Mn<sub>5</sub>FeSn<sub>2</sub> [Amm2], at 15 GPa by r2SCAN → net magnetization 1.43 μ_B/atom
yttrium orthochromite [R-3c] by LDA (remark: not the ground state) → net magnetization 0.60 μ_B/atom
NaMg14V [P-6m2] by PBEsol → net magnetization 0.20 μ_B/atom
CrNbN<sub>2</sub> [P4/mmm] by HSE06 → net magnetization 0.65 μ_B/atom